Within DFT-r2SCAN, the (11-20) trigonal Sn2NiPd surface (P-3m1, No. 164) (8.0 Å thick film) is found to have a work function Φ of 4.51 eV.

tetragonal AgLi3K4Se4 (I-42m, No. 121) was studied in vdW-DF, where its average volume per atom equals 26.5 Å3/atom.

Sb at the S position (site 1 of 3) in monoclinic Zn2SSe (Pm, No. 6) (1/6 substitution) was studied in HLE17 (remark: doubtful: the moment doesn't fit the electron count, so bands are partly filled on this k-mesh), where its total magnetization of the cell equals 0.762 μB and its largest local spin magnetic moment μ_spin equals 0.231 μB.

Rb at the K position in hexagonal Bi2KCs5 (P-6m2, No. 187) (1/4 substitution) was studied in DFT-HSE06, where its theoretical largest spacing between adjacent energy levels near the Fermi level equals 0.241 eV and its theoretical HOMO-LUMO gap equals 0.241 eV.

Within DFT-r2SCAN, tetragonal Al6GaInRh8 (I4/mmm, No. 139) is found to have an average volume per atom of 13.7 Å3/atom.

Within PET-OMAD-S (machine-learned potential), the (0 1 0) orthorhombic Zn3PtBa surface (Cmc2_1, No. 36) (18.0 Å thick film) (remark: doubtful: the cells may differ in a second way, such as a distortion that only some of them made, so their differences needn't come from the stated change) is found to have a surface energy γ of 0.52 J m-2.

the (11-20) hexagonal Y2TeSe surface (P6_3/mmc, No. 194) (8.2 Å thick film) was studied in DFT-PBEsol, where its N(E) within ~0.2 eV of E_F equals 0.746 states/eV per atom.

Within rev-vdW-DF2, a 2D form of monoclinic Mo2S2SeTe (Cm, No. 8) (number of layers: 2) is found to have a theoretical band gap E_g of 0.81 eV.

the (1 1 0) tetragonal La5CS4 surface (I4/m, No. 87) (12.9 Å thick film) was studied in DFT-HSE06, where its N(E) within ~0.2 eV of E_F equals 0.352 states/eV per atom.

Within MS-B86bl, Sb at the Se position (site 3 of 4) in orthorhombic ReWNb2Se8 (Pmm2, No. 25) (1/16 substitution) (remark: doubtful: it includes the strain energy of another functional's geometry) is found to have a substitutional energy of 0.68 eV.

Within PET-OMAD-S (machine-learned potential), the (11-20) hexagonal TiHfN2 surface (P6_3/mmc, No. 194) (6.1 Å thick film) is found to have a surface energy γ of 2.59 J m-2.

the (10-10) trigonal K2CsAt3 surface (P-3m1, No. 164) (9.0 Å thick film) was studied in DFT-PBEsol, where its surface energy γ equals 0.23 J m-2.

Within GAM, Co at the Pd position (site 3 of 4) in tetragonal AgPd9Zr2 (P4/mmm, No. 123) (1/18 substitution) is found to have a N(E) within ~0.4 eV of E_F of 0.574 states/eV per atom, a spin polarization near the Fermi level of -28.00 %, a total magnetization of the cell of 1.601 μB and a largest local spin magnetic moment μ_spin of 1.605 μB.

Sb at the Hf position in a sheet of Zr2HfS6 (1/4 substitution) was studied in DFT-PBEsol, where its work function Φ equals 6.12 eV.

monoclinic Zr2Hf3SSe9 (Cm, No. 8) was studied in HSE06+D3, where its average spacing between adjacent layers equals 6.299 Å.

the (1 1 0) tetragonal AlZnTi2 surface (P4/mmm, No. 123) (5.9 Å thick film) was studied in DFT (LDA), where its N(E) within ~0.2 eV of E_F equals 1.345 states/eV per atom.

Within r2SCAN+D3(BJ)-ATM, a neutral Y antisite on the Ru site in cubic RuYKH6 (F-43m, No. 216) (vs. pure elements, 72 atoms/cell) (remark: doubtful: it includes the strain energy of another functional's geometry) is found to have an energy of formation of 2.46 eV.

The (100) surface of Ti2Pd2In (P4/mbm) (3.7 Å film) was studied in DFT (LDA), where its N(E) within ~0.2 eV of E_F equals 1.599 states/eV per atom.

Within r2SCAN+SOC, the (110) surface of Hf3RuPd2 (P4/mmm) (6.8 Å film) is found to have a N(E) within ~0.2 eV of E_F of 0.740 states/eV per atom.

Br at the S position in orthorhombic silicon(IV) sulfide (1/32 substitution) was studied in rVV10, where its total magnetization of the cell equals 1 μB and its largest local spin magnetic moment μ_spin equals 0.134 μB.

The (0 1 0) surface of orthorhombic Ni2Si (dinickel silicide) (Pmmn, No. 59) (5.6 Å thick film) was studied in rev-vdW-DF2, where its work function Φ equals 5.17 eV. As measured, Ni2Si (Pnma) has a work function of 4.9 eV.

Within DFT-HSE06, La at the Ba position in tetragonal AuBa2Sb (P4/mmm, No. 123) (1/16 substitution) is found to have a N(E) within ~0.4 eV of E_F of 0.268 states/eV per atom.

Within GW (G0W0@r2SCAN), orthorhombic La2OS2 (Ibam, No. 72) is found to have a theoretical largest spacing between adjacent energy levels near the Fermi level of 2.007 eV and a theoretical HOMO-LUMO gap of 2.007 eV.

The (11-20) surface of rhombohedral Sc2Te3 (scandium sesquitelluride) (R-3, No. 148) (7.0 Å thick film) was studied in HSEsol, where its theoretical E_g^dir equals 1.823 eV.

Within vdW-DF2, Cl at the S position in tetragonal Pt2SSe (P-4m2, No. 115) (1/8 substitution) is found to have a theoretical HOMO-LUMO gap of 0.000 eV.

Within PET-OMAD-S (machine-learned potential), PdAuIn2 (P4/mmm) is found to have an average volume per atom of 18.3 Å3/atom.

Pb at the Lu position in rhombohedral LuLiC2O6 (R-3, No. 148) (1/4 substitution) was studied in DFT-r2SCAN, where its total magnetization of the cell equals 1 μB and its largest local spin magnetic moment μ_spin equals 0.189 μB.

The (101) surface of CuInSn (P42/mmc) (3.6 Å film) was studied in r2SCAN+SOC, where its work function Φ equals 4.23 eV.

Within mTASK, Ta substituting for Ni in L12 Ni3Fe (Pm-3m) (1 in 24) is found to have a N(E) within ~0.4 eV of E_F of 0.556 states/eV per atom, a spin polarization near the Fermi level of -51.72 % and a largest local spin magnetic moment μ_spin of 3.349 μB.

Within DFT-HSE06, P at the S position (4-fold site) in hexagonal V3S4 (trivanadium tetrasulfide) (P6_3/m, No. 176) (1/16 substitution) is found to have a N(E) within ~0.4 eV of E_F of 0.277 states/eV per atom.

the (1 1 1) cubic Al2Y6O surface (Fm-3m, No. 225) (5.5 Å thick film) was studied in HISS (remark: doubtful: it includes the strain energy of another functional's geometry), where its surface energy γ equals 1.08 J m-2.

Zn4SiGeO8 (I-4) was studied in SevenNet-0 (machine-learned potential), where its Hill-averaged shear modulus G_H equals 39.19 GPa, its Young's modulus E in the Hill approximation equals 106.2 GPa, its max. Γ phonon freq. (computed cell) equals 854.9 cm-1, its E_mix (ref. Zn2SiO4 and Zn2GeO4, both I-42d) equals 3.756 meV per atom, its Poisson's ratio from the Hill-averaged bulk and shear moduli equals 0.354 and its longitudinal wave speed c_L in a polycrystal equals 6.045 km s⁻¹.